## ordered BaTe0.2S0.8 (C2/m)
r2SCAN+rVV10 results
elastic constant C46: -9.6 GPa

## Au7Al5 (C2/m)
DFT (r2SCAN) results
elastic constant C46: 17.0 GPa

## Ni6GaSb (P4/mmm)
DFT (r2SCAN) results
elastic constant C11: 281 GPa
elastic constant C12: 158 GPa
elastic constant C13: 153 GPa
elastic constant C33: 274 GPa
elastic constant C44: 112 GPa
elastic constant C66: 108 GPa

## Hf2VTe4 (C2/m)
r2SCAN+rVV10 results
elastic constant C44: 52.6 GPa
elastic constant C55: 40.6 GPa
elastic constant C66: 40.7 GPa
elastic constant C15: -16.8 GPa
elastic constant C25: 8.7 GPa
elastic constant C35: 11.2 GPa